DFT results

According to DFT (r2SCAN), interstitial B at the (211) twin boundary in C11b MoSi2 (most stable interstitial site, one solute atom per 0.85 nm²) (remark: not checked against measurements) has a segregation energy from an interstitial site in bulk MoSi2 (negative if bound) of -1.22 eV.